With B2GP-PLYP-D3(BJ)//ωB97X-D3(BJ), we obtain for the gas-phase dissociative ionization e⁻ + TiCp(OH)2 → TiCp(OH) + OH⁺ + 2 e⁻ (remark: not checked against measurements) a thermodynamic threshold energy at 0 K of 17.79 eV.
With r2SCAN + defect scattering theory, we obtain for Co on Cu's site in Cu (Fm-3m) (remark: the functionals differ widely) a Δρ0/c in the dilute limit of 1.36 μΩ cm per at.%.
Calculations on Cl atom elimination from WCl4(NH2) upon gas-phase electron capture to leave the WCl3(NH2)⁻ anion with ωB97M-V//ωB97X-D3(BJ) (remark: not checked against measurements) yield a thermodynamic threshold energy at 0 K of 1.24 eV.
Calculations on the gas-phase dissociation ZrCl3(acac) → ZrCl3 + acac (acac: acetylacetonato) with ωB97M-V//ωB97X-D3(BJ) (remark: not checked against measurements) yield a bond dissociation energy at 0 K of 5.14 eV.
Calculations on Pt on In's site in zinc-blende InP (F-43m) (charge -1, no free-carrier scattering) with r2SCAN + T-matrix and Boltzmann transport (remark: this method missed its lab check on dopants that give free carriers; the defect's scattering is probably a little low; rough, as its electronic state depends on the k-points) yield a defect concentration for a 10% reduction in lattice thermal conductivity at 300 K of 1.1e+18 per cm³ and a defect concentration for a 50% reduction in lattice thermal conductivity at 300 K of 2.3e+19 per cm³.
Calculations on B on Te's site in rhombohedral Bi2Te3 (R-3m) (on the 6c site with 3 Bi + 2 Te neighbours at a mean 3.36 Å, in the growth that favours it most, with chemical potentials relative to the elements of 0 eV for B and -0.45 eV for Te) with r2SCAN+rVV10 with HSE06 band edges (remark: not checked against measurements) yield an E_form (EF at midgap) of 3.52 eV.
Calculations on the reaction O-H* + MoO2Cl2 → O-MoO2Cl* + HCl on amorphous HfO2 with 6.7 OH per 100 Å² of surface (10 Pa gas pressure, 1.19 nm² cell) with transition-state theory on rev-vdW-DF2//r2SCAN+rVV10 (remark: this method missed its lab check on sticking probabilities; a lower path may exist; one patch of a glass that a learned potential made; with estimated vibrations) yield an Arrhenius parameter Ea for the rate constant from the adsorbed state at 250 °C of 0.64 eV, a log10 k_fwd (k_fwd in s⁻¹, adsorbed reactant) at 250 °C of 7.3, a common logarithm of the rate coefficient for the reverse process (per second) at 250 °C of 11.8 and a log10 of the reactive sticking coefficient at 250 °C of 0.0.
Calculations on a Zr atom (in C7H12NOZr; bonded to O, N and 5 C, and to 2 O of the surface) of the adsorbed product of the step O-Zr(C5H5)(NMe2)2* + H2O → O-Zr(C5H5)(NMe2)(OH)* + HNMe2 (earlier: ZrCp(NMe2)3 binds at O-H and loses NMe2 as HNMe2) on hydroxylated (-111) surface of monoclinic ZrO2 with 4.5 bridging OH groups per nm² (θ = 0.75 nm⁻²) with HSE06 ΔSCF on r2SCAN+rVV10 geometries (remark: its lab check passed, but had no case like this; its calibration, in a metal, may not carry over; the product may have lower forms; less sure for a transition metal in a compound) yield a Zr 3d5/2 binding energy (referenced to the vacuum level of the adsorbate-free surface, calibrated to one measured line) of 185.81 eV.
With HSE06, we obtain for the point defect Ru_i in diamond cubic elemental silicon (Fd-3m) (charge +1, spin 1/2, about D2d symmetry, nucleus: Si with 4 Si at 2.33 to 2.40 Å and 1 Ru at 2.44 Å, 2.44 Å from the atom with the most spin, mean of 4 alike) a ∫(ρ↑ − ρ↓) dV over the atom's Voronoi cell of 0.057 electrons, an integrated s spin density inside the atomic PAW sphere of 0.001 electrons, a spin-up minus spin-down p occupation in the atom's PAW sphere of 0.025 electrons and a d-projected spin magnetization within the atom's PAW sphere of -0.001 electrons.
With CCSD(T)//PBE0-D3(BJ), we obtain for the gas-phase reaction GaMe2(GeH3) → GaMe2 + GeH3 (remark: not checked against measurements) an enthalpy of bond dissociation at 298 K of 287.4 kJ/mol.
Calculations on the point defect Cl_i in cubic TaC (tantalum monocarbide) (Fm-3m) (most stable site, Cl takes a site of C and pushes that atom out, Cl next to 6 C and 6 Ta, host C displaced off the lattice sites, Cl taken from Cl2 gas) with PBEsol on rescaled r2SCAN geometries (remark: not checked against measurements; the small cell strains the interstitial, raising its energy) yield a dissolution energy neglecting zero-point vibrations of 8.23 eV and a solution energy with zero-point vibrational energy (ZPVE) evaluated at the r2SCAN level of 8.27 eV.
With transition-state theory on rev-vdW-DF2//r2SCAN+rVV10, we obtain for the reaction [C4H7O]* + RuCp2 → C5H5* + [C4H7O]Ru(C5H5)* (RuCp2 = bis(cyclopentadienyl)ruthenium) at a full inhibitor layer of butanal (bound by butanal → C4H7O* + ½ H2; 5.6 per nm²), less one molecule per cell, on clean TiN(100) surface (10 Pa gas pressure, 1.78 nm² cell) (remark: not checked against measurements; from a constrained structure, not a true saddle; the constraint may raise the top; the product can fall back, so it assumes a further step that takes 1 s; with estimated vibrations) a base-10 logarithm of the per-site net rate in s⁻¹ at 150 °C, assuming no competing reactions of -37.2, a base-10 logarithm of the per-site net rate in s⁻¹ at 250 °C, assuming no competing reactions of -30.1 and a base-10 logarithm of the per-site net rate in s⁻¹ at 350 °C, assuming no competing reactions of -26.4.
Calculations on iodoethane adsorbed on amorphous Si3N4 film surface with NH2 and NH site densities of 4.3 and 4.3 nm⁻², respectively (1.16 nm² surface unit cell) with transition-state theory on optB88-vdW//r2SCAN+rVV10 (remark: not checked against measurements; one patch of a glass that a learned potential made; the slab has a lower form) yield an Arrhenius Ea for molecular desorption at 250 °C of 0.55 eV, a lg(k_des/s⁻¹), molecular desorption, T = 150 °C of 9.9, a lg(k_des/s⁻¹), molecular desorption, T = 250 °C of 11.1, a lg(k_des/s⁻¹), molecular desorption, T = 350 °C of 12.0 and a lg(k_des/s⁻¹), molecular desorption, T = 450 °C of 12.6.
With r2SCAN+rVV10, we obtain for perovskite SrTiO3:Ca (1 Ca_Sr per 8 f.u.) (stress-free, space group P1, pseudocubic axes a ≤ b ≤ c) (remark: not checked against measurements) an a-axis length of 3.882 Å, a cell length b of 3.883 Å, a c-axis length of 3.898 Å, a V per formula unit of 58.76 Å3 and an average inter-octahedral bond angle at the shared anions of 169.6 deg.
Calculations on the point defect H_Se in orthorhombic antimony(III) selenide (Wyckoff position 4c, coordinated by 3 Sb at an average distance of 2.87 Å) with HSE06 yield a nearest-neighbor H-Sb distance (charge state +1) of 1.75 Å, an off-centre displacement of the H atom at charge +1 of 0.90 Å, a nearest-neighbor H-Sb distance (charge state -1) of 1.73 Å and an off-centre displacement of the H atom at charge -1 of 1.21 Å.
With r2SCAN+rVV10//rev-vdW-DF2, we obtain for CHOH adsorbed on Mo(110) precovered with 1.7 PhEt per nm² (1.75 nm² cell, PhEt: ethylbenzene) (remark: the same calculation in rev-vdW-DF2 missed its lab check on clean surfaces; the search may have missed a lower arrangement of the layer) an energy of formation from CH4(g), H2O(g) and H2(g) of 1.14 eV.
With harmonic transition-state theory on r2SCAN+rVV10//rev-vdW-DF2, we obtain for the reaction Rh(acac)3* → Rh(CH3C(O)CHC(CH2)O)(acac)2* + H* on Rh(111) precovered with 0.6 acac per nm² (1.57 nm² cell, acac: acetylacetonate) (remark: the same calculation in rev-vdW-DF2 missed its lab check on clean surfaces' barriers; the slab's lower magnetic state isn't used; may be too fast, as any rise to the separated fragments isn't counted) a log₁₀ of the forward rate constant kf (s⁻¹) at 200 °C of 10.8, a log₁₀ of the forward rate constant kf (s⁻¹) at 300 °C of 11.2 and a log₁₀ of the forward rate constant kf (s⁻¹) at 400 °C of 11.4.
With PBEsol, we obtain for polar orthorhombic HfO2 with Ce substituting for 6.25% of the cations (ε = -1% (biaxial), (001) film, Hf30Ce2O64 SQS supercell, uniform P reversal, oxygen moving across the cation planes via a Pbcm structure) (remark: the same calculation in r2SCAN+rVV10 missed its lab check; real films switch at far lower fields) an intrinsic Ec from the steepest slope of the path (forward) of 20.1 MV/cm and an intrinsic coercive field from the maximum slope of the switching path, backward of 20.2 MV/cm.
With PBEsol on HSE06 geometries, we obtain for an O vacancy (charge +1; spin moment 1 μB; 1.7 Å into the amorphous ZrO2 from the interface; nearest its centre are O at 1.4 Å, Al at 1.6 Å and O at 1.7 Å) in a stack of amorphous ZrO2 on an amorphous Al2O3 substrate (remark: atoms' shifts narrowly missed their lab check; one small model of the interface; includes a wider rearrangement of the stack; the carrier is trapped on other atoms nearby) an initial-state contribution to the defect-induced Zr 3d binding-energy shift ΔEB of an individual atom 3.5 Å from the defect center (algebraically lower of 2 distinct shifts at that distance) of -0.27 eV, an initial-state Zr 3d core-level shift (CLS) in binding energy due to the defect for a single atom at 3.5 Å from its centre (higher in value of 2 inequivalent sites there) of 0.88 eV, a defect-induced initial-state ΔEB(O 1s) for one atom at a distance of 3.6 Å from the defect center of 0.35 eV, a defect-induced initial-state ΔEB(O 1s) for one atom at a distance of 3.7 Å from the defect center of 0.16 eV and a defect-induced initial-state ΔEB(Al 2p) for one atom at a distance of 3.7 Å from the defect center of 0.03 eV.
With r2SCAN+rVV10//rev-vdW-DF2, we obtain for the reaction SiO* → O* + Si* on Ru/Si-terminated CsCl-type RuSi(110) (remark: the same calculation in rev-vdW-DF2 missed its lab check) a TS energy vs. gas-phase reactant of -1.41 eV.
Calculations on the gas-phase reaction SiF3(OSiMe3) → SiF3 + OSiMe3 with CCSD(T)//PBE0-D3(BJ) (remark: not checked against measurements) yield an enthalpy of bond dissociation at 298 K of 617.8 kJ/mol.
Calculations on an O atom (bonded to 1 In and 2 Zn; 3.76 Å from the defect) at interstitial H (charge -1; as H on metal; nearest metals In at 1.8 Å, In at 1.9 Å, Zn at 2.6 Å, Ga at 2.8 Å and In at 3.4 Å) in low-density a-InGaZnO4 (ρ = 5.24 g/cm³) with HSE06 on r2SCAN geometries (remark: such values missed their lab check; a learned potential made the glass; usually not the lowest form at this charge; includes a lasting rearrangement of the glass) yield an oxygen-17 quadrupolar coupling C_Q of 2.36 MHz.
Calculations on CH2CCH(a) → CH2C(a) + CH(a), RhAl(110), Al/Rh termination with r2SCAN+rVV10//rev-vdW-DF2 (remark: the same calculation in rev-vdW-DF2 missed its lab check) yield a transition-state energy relative to the adsorbed reactant of 1.89 eV.
Calculations on one Na atom on free-standing monolayer 1H-MoS2 with a 21.8° tilt boundary of pentagons and heptagons, with S-S bonds (where it lands, in a periodic sheet of 120 atoms) with HSE06+rVV10 on r2SCAN+rVV10 geometries (remark: the cell has a second, opposite boundary; the spin state depends on the k-mesh) yield a HOMO energy referenced to vacuum at the atom-bearing face of -5.36 eV and a lowest unoccupied molecular orbital (LUMO) energy with respect to the vacuum on the atom's side of the sheet of -4.98 eV.
Calculations on the migration of a lattice Al atom into a neighboring V_Al site in cubic Al2Sc (Fd-3m) (migration path of 2.67 Å, initial-to-final site vector (0, 0.25, 0.25) in crystal coordinates) with LAK + a wind-force scattering model (remark: the same calculation in r2SCAN missed its lab check; its sign is often wrong in transition metals) yield an electron-wind coefficient K = Z*_wind ρ for current along the jump (negative for a push along the electron flow) of -191 uOhm cm.
With r2SCAN+rVV10, we obtain for a surface O atom (bonded to 3 Al; accepting an H bond from O; 2.9 Å below the adsorbate-free surface's top heavy atom) beside intact adsorbed WF6 on a-Al2O3 functionalized with OH at 7.2 groups/nm² (θ = 0.90 nm⁻²) (remark: one small patch, and a learned potential made the glass; the surface is metastable, as it has a lower form; a bond of the surface opens) a minimum bond distance r_min(O–Al) of 1.78 Å, a max. O-Al bond distance of 1.91 Å and a H···A hydrogen-bond length (accepted from O) of 1.64 Å.
With PBE0-D3(BJ)/SMD//B3LYP-D4, we obtain for the wet-etch step in which HF and H3O⁺ in water jointly break the Si-N bond of the SiCN cluster model Si(NH2)3-N(CH3)2 (with 3 extra water molecules treated explicitly, 1 mol L⁻¹ preassembled etchant, via an associative pathway) (remark: this method missed its lab check; the change with temperature is unreliable; probably overstates the barrier, as another protonated group would leave first; ωB97M-V's Si-N barriers are far below those from measured etch rates) a log10 k (Eyring, per bond, k in s⁻¹, 80 °C, 1 M preassociated etchant) of 6.6.
Calculations on interstitial F next to interstitial F in diamond-cubic Ge (Fd-3m) (at the measured lattice, charge 0, atom: F with 2 Ge at 1.94 to 2.15 Å and 1 F at 2.31 Å, part of the defect) with r2SCAN ΔSCF (remark: such values missed their lab check, which had only other elements; one k-point can split like atoms by about 0.3 eV) yield a F 1s XPS chemical shift vs. interstitial F (q = -1) of 2.27 eV, an initial-state F 1s binding-energy shift with respect to the F interstitial with charge -1 of 2.01 eV and a core-hole screening contribution to the F 1s binding-energy shift with respect to the fluorine interstitial with charge -1 of 0.26 eV.
Calculations on Co on Zn's site in wurtzite ZnO (P63mc) (charge +1, spin 2, about Cs symmetry, nucleus: O with 4 Zn at 1.95 to 1.98 Å, 4.96 Å from the atom with the most spin, mean of 6 alike) with PBEsol on HSE06 geometries (remark: not a gapped ground state in this method) yield an isotropic ¹⁷O hyperfine constant A_iso of -0.50 MHz, an A_dip(¹⁷O) (A∥ = A_iso + 2A_dip) of -0.34 MHz, a CQ(¹⁷O) of -0.36 MHz and a ∫(ρ↑ − ρ↓) dV over the atom's Voronoi cell of 0.006 electrons.
With RPBE on rescaled r2SCAN geometries, we obtain for a free-standing wire, 1 nm across and running along [110], of cubic CoSi (cobalt monosilicide) (P213) (46 atoms per unit cell, composition Co23Si23) (remark: this method missed its lab check on elements' work functions) a WF of 4.45 eV.
Calculations on aqueous SiH2(OH)-OSiH3 (before any attack on the bond shown by the dash) with B3LYP-D4/C-PCM yield a Si–O distance to the leaving group of 1.636 Å.
With r2SCAN, we obtain for Ti2Pd3 (Cmcm) (r2SCAN structure, axes c < b < a) an areal ballistic conductance for transport normal to the (111) plane of 0.477 ×10¹⁵ S/m².